DFT results

Q: What does DFT-HSE06 give for an In dangling bond (backed by two As and two O) with added Cl near the interface of Al2O3 on In-terminated InAs(001) (depth 1.0 Å in InAs from interface 1, upper cation-terminated InAs(001)/Al2O3 interface) (remark: one site in one model; shallow levels aren't counted; a lower structure may be missing; the passivant also bonds to other atoms; includes a wider rearrangement of the stack)?
A: The stable charge across the gap of InAs is 0.00 e.